DFT results

Compound  Case  Functional  Remark  Al-H distance in the transition state (breaking bond) [Å]  Magnitude of the transition state's imaginary frequency (rigid slab) [cm-1]  Net Bader charge on the adsorbate in the transition state [e]  Zero-point correction to the forward barrier [eV]
AlHCl(a) → AlCl(a) + H(a) on the Al-terminated (100) face of RuAl  -  rev-vdW-DF2  -  3.44  64  -1.24  -0.05
reaction AlH(Me-amd)* → Al(Me-amd)* + H* on Ir(111)  Me-amd: N,N'-dimethylacetamidinate  rev-vdW-DF2  -  2.99  254  1.29  -0.08
AlH dissociation step on Al-terminated Al₃Ti(110) (AlH(a) → Al(a) + H(a))  -  rev-vdW-DF2  -  2.56  345  -0.54  -0.04
the reaction AlHI* → AlI* + H* on Al-terminated Al3Ta(110)  -  rev-vdW-DF2  -  2.34  53  -0.72  -0.06
reaction AlH3(N(CH3)3)* → AlH2(N(CH3)3)* + H* on Al/Ni-terminated NiAl(110) precovered with 3.2 CH2CHCH2 per nm²  slab cell with a surface area of 0.94 nm²  rev-vdW-DF2  -  2.47  351  0.05  -0.03
surface reaction AlHI₂* → AlI₂* + H* on the Al-terminated γ-TiAl(110) surface  -  rev-vdW-DF2  -  2.25  122  -1.55  -0.06
H abstraction from AlH(N(CH₃)₃)* by the Mo(110) surface giving Al(N(CH₃)₃)* + H*  -  rev-vdW-DF2  -  1.93  229  0.48  -0.05
AlH₂(N(CH₃)₃)(ads) → AlH(N(CH₃)₃)(ads) + H(ads) on Ni(111)  -  rev-vdW-DF2  -  2.04  361  1.14  -0.05
reaction AlH(EtCp)* → Al(EtCp)* + H* on Al/Ir-terminated IrAl(110)  -  rev-vdW-DF2  DFT didn't follow the whole path  1.65  685  0.28  -0.04
the reaction AlH(CH3)2* → Al(CH3)2* + H* on Al-terminated θ-CuAl2(001) precovered with 21.9 Cu per nm²  1.46 nm² cell  rev-vdW-DF2  the layer has a lower arrangement that the search missed; the barrier may be too high, as the path starts above the reactants' lowest state; the surface itself rearranges; counts from the reactant's rearranged layer; the layer is metastable  1.90  154  0.25  -0.04
*AlH₂Cl → *AlHCl + *H on the Al/Co-terminated CoAl(110) facet  -  rev-vdW-DF2  -  2.18  275  0.35  -0.03